Nb1 Ru2 Ta1 in No. 123
functional: revPBE
atomic volume: 16.3 Å3/atom

Cd1 Te2 in No. 205
functional: DFT-LDA
atomic volume: 29.2 Å3/atom

In2 La1 Ni1 in No. 65
functional: revPBE
atomic volume: 24.9 Å3/atom

Ca2 O6 Pb1 Sn1 in No. 123
functional: DFT (PBEsol)
atomic volume: 13.9 Å3/atom